DFT results

formula; symmetry; system; theory; remark; formation energy relative to that of off-center N on Al's site [eV]
HfAl; Cmcm; interstitial N next to a vacancy of Al, in a hole beside the vacant site; DFT-PBEsol; not checked against measurements; -0.35